Computed values

According to PBEsol on HSE06 geometries, C on Si's site next to a vacancy of Si in zinc-blende SiGe in F-43m (an ordered alloy, charge +1, spin 1/2, about Cs symmetry, nucleus: Ge with 1 C at 2.08 Å and 3 Si at 2.44 Å, 3.41 Å from the atom with the most spin) (remark: sensitive to the k-mesh; the isotropic part lacks core polarization) has an isotropic hyperfine coupling A_iso of the ⁷³Ge nucleus of -5.33 MHz and an anisotropic ⁷³Ge hyperfine coupling constant b (A∥ = a + 2b) of -1.07 MHz. At the r2SCAN + defect scattering theory level, Si on the Pt site (SiPt) in diplatinum silicide (Pt₂Si) in I4/mmm (remark: not checked against measurements; spin-orbit coupling would change it) shows a Δρ0,avg/c in the dilute limit of 18.6 μΩ cm per at.%, a dρ_0,a/dc (c → 0) of 25.9 μΩ cm per at.% and a c-axis residual resistivity per atomic percent in the dilute limit of 3.96 μΩ cm per at.%. According to r2SCAN, silicon(IV) oxide (SiO₂) in P3₁21 (α-quartz prototype, biaxial tensile loading, εxx = εyy, σzz = 0, z ⊥ (112̄0)) has an E_strain at 0.8% biaxial strain of 0.5 meV/atom, an E_strain at 2% biaxial strain of 3.3 meV/atom, an E_strain at 4% biaxial strain of 13.3 meV/atom, an E_strain at 4.5% biaxial strain of 17.0 meV/atom, an E_strain at 5% biaxial strain of 21.1 meV/atom and an E_strain at 6% biaxial strain of 31.4 meV/atom. At the r2SCAN level, metallic rhodium (Rh) in Fm3̄m (relaxed [100] tensile loading at a fixed hydrostatic pressure of 8 GPa, with the pressurized crystal as the stress and strain reference) (remark: not checked against measurements; run without spin, though a magnetic state lies lower at the highest stress; approximate; only a few wavevectors were tested) shows a soft-phonon-limited theoretical strength (true stress) of 32.0 GPa and a tensile engineering strain at first instability of 11.4 %. At the ωB97M-V//PBE0-D3(BJ) level, gaseous Cu(OAc) shows a ground-state spin multiplicity of 1. According to B2GP-PLYP-D3(BJ)//ωB97X-D3(BJ), the process NbO(NH₂)₃(g) + e⁻ → Nb(NH₂)₃(g) + O⁺(g) + 2e⁻ (remark: not checked against measurements; a structure keeps a stray imaginary mode) has a thermochemical threshold Eth(0 K) of 21.78 eV. At the PBEsol (partly with r2SCAN force constants) + T-matrix level, Fe on Al's site in wurtzite AlN in P63mc (neutral, 5 unpaired electrons) (remark: not checked against measurements; leaves out scattering by the defect's spin or reorientation) shows a resonance frequency for phonon scattering of 5.5 THz. According to DD-PBE0, self-trapped holes (a peroxide at charge +2) in amorphous In-Ga oxide (In:Ga = 3:1) (on atoms within a few Å of an O site at the top of the valence band, originally bonded to Ga at 1.81 Å, In at 2.08 Å, In at 2.09 Å, Fermi level at the conduction band minimum, against the perfect film) (remark: a learned potential made the glass; not checked against measurements, and a related check on crystals missed; one site in one model) has a ΔEf (charge +2) of 3.23 eV. At the PBEsol + Boltzmann transport with a constant mean free path level, YMgIn in P-62m (r2SCAN structure) (remark: not checked against measurements) shows a relative resistivity change in a transverse magnetic field (orbital effect, averaged over three axes, B times mean free path of 100 T nm) of 1.9 %, a relative resistivity change in a transverse magnetic field (orbital effect, averaged over three axes, B times mean free path of 1000 T nm) of 100 %, a longitudinal orbital MR (three-axis average, field × mean free path = 100 T nm) of 0.43 % and a longitudinal orbital MR (three-axis average, field × mean free path = 1000 T nm) of 9.5 %. According to r2SCAN+rVV10, erbium-doped wurtzite AlN (4.17% of cation sites) (fully relaxed Al₄₆Er₂N₄₈ supercell, one special quasi-random structure) has an effective coordination number of aluminum of 4.0, an average bond length of Al of 1.894 Å, an effective coordination number of erbium of 4.0, an average bond length of Er of 2.162 Å, an effective coordination number of nitrogen of 3.9 and an average bond length of N of 1.897 Å. At the one-shot HSE06 on r2SCAN+rVV10 orbitals and geometries level, an M-phase (P21/c) HfO₂ (110) film with 10 layers of metal ions and vacuum on both sides (adsorbate-free) (remark: not checked against measurements; the k-mesh can miss a band edge) shows an E_vac − E_CBM(bulk) averaged over both faces of 1.19 eV. At the r2SCAN on HSE06 geometries level, Co on Si's site in 4H-SiC in P63mc (4H polytype, charge -1, spin 2, on the hexagonal site of Si, about Cs symmetry) (remark: the ground state is unsure) shows a total carbon spin population of 1.08 electrons, a total cobalt spin population of 2.66 electrons and a total silicon spin population of 0.26 electrons. At the r2SCAN ΔSCF on r2SCAN+rVV10 geometries level, a Cl atom (bonded to Al, and to 2 Mo of the surface) of intact adsorbed AlMe2Cl on Mo(110), with half a layer of O in threefold hollows (2×1) (coverage 0.89 per nm²) (remark: its lab check passed, but had no case like this; at best metastable, as a reacted form is lower) shows a Cl 2p3/2 BE (vs. EF, one-point calibration to experiment) of 199.17 eV. According to ωB97M-V/SMD//B3LYP-D4, the aqueous cleavage of the Zn-O bond of Zn(OH)(H2O)2-OZn(OH)(H2O)2 (a cluster model of an oxide of In, Ga, Zn or Sn, such as IGZO or ITO) by NH2OH (by its O) (microsolvated by 3 extra waters, 1 mol/L etchant, metal binds the entering ligand first) (remark: this method missed its lab check; includes the metal's uptake of water; the metal may hold too few waters; forms with a further bridge, which can be much lower, were left out) has a Gibbs energy change ΔG for forming the prereaction complex from the separated reactants at 25 °C of -8.4 kJ mol⁻¹, a Gibbs free energy change at 25 °C from the separated reactants to transition state 1 (Zn-O bond-forming step) of 16.3 kJ mol⁻¹, a Gibbs free energy of the intermediate (bond intact, new non-water ligand on the metal) relative to the separated reactants at 25 °C of -8.1 kJ mol⁻¹, a Gibbs energy at 25 °C of the second transition state, where the zinc–oxygen bond breaks, referenced to infinitely separated reactants of 29.9 kJ mol⁻¹ and a Gibbs free energy of the product complex relative to the separated reactants at 25 °C of 15.1 kJ mol⁻¹. According to PBE0-D3(BJ)//ωB97X-D3(BJ), the gas-phase dissociative electron attachment e⁻ + Ni(OH) → Ni + OH⁻ (remark: not checked against measurements; the double hybrid and the other functionals disagree) has a thermochemical threshold Eth(0 K) of 1.66 eV. According to rev-vdW-DF2 on r2SCAN+rVV10 geometries, one Ir atom on free-standing pristine monolayer 1T-HfSe2 (remark: not checked against measurements) has a ΔE‡ for passage through the sheet, relative to the landing site of 1.03 eV.